HSE06 hybrid DFT gives triclinic PdFeCu<sub>3</sub>Ni<sub>2</sub> intermetallic [P1] (remark: doubtful: it includes the strain energy of another functional's geometry) a mixing enthalpy with respect to P-1 PdCu<sub>4</sub>Ni<sub>2</sub> and P-1 PdFe<sub>4</sub>Ni<sub>2</sub> of -69.19 meV atom⁻¹.